Calculated properties

orthorhombic PtRb₂Te₂(100) surface (space group Immm), film thickness 4.0 Å by r²SCAN => mean NN distance 2.859 Å, film thickness (nucleus to nucleus) 2.554 Å, minimum interatomic distance 2.488 Å